K₅Ag₈TbF₃₂ [P422, tetragonal], (1 1 0) surface by DFT-r2SCAN => specific surface energy 0.42 J m-2
FeTiTe [F-43m], (111) surface, no spin by DFT-r2SCAN (remark: may be polar) => specific surface energy 1.68 J m-2
NaBaOsReO6 [F-43m], (311) surface by DFT-r2SCAN => specific surface energy 1.27 J m-2
Li₄NiCuN₂ [P-3m1, trigonal], (10-10) surface by DFT-r2SCAN => specific surface energy 0.51 J m-2
Ca₃Zn₃Sc₂S₉ [C2/c, monoclinic], (2 2 -1) surface by DFT-r2SCAN => specific surface energy 0.46 J m-2
Be₃Zn₃P₄ [Pmm2, orthorhombic], (0 1 1) surface by DFT-r2SCAN => specific surface energy 0.55 J m-2
SrMn₃O₄ [Cc, monoclinic], (0 0 1) surface by r²SCAN+U => specific surface energy 0.92 J m-2
Sr₂AgHgSnBi [P3m1, trigonal], (01-12) surface by r²SCAN+rVV10 => specific surface energy 0.76 J m-2
K₅Ag₆TbCu₂F₃₂ [P2, monoclinic], (1 1 0) surface by DFT-r2SCAN (remark: may be polar) => specific surface energy 0.29 J m-2
Lu₂Fe₃Ru [P6₃/mmc, hexagonal], (10-11) surface by DFT-r2SCAN => specific surface energy 1.94 J m-2
Sr₂Al₂SiO₇ [P2₁, monoclinic], (1 1 -1) surface by DFT-r2SCAN => specific surface energy 1.35 J m-2
V₂P [Amm2, orthorhombic], (1 1 1) surface by DFT-r2SCAN => specific surface energy 2.18 J m-2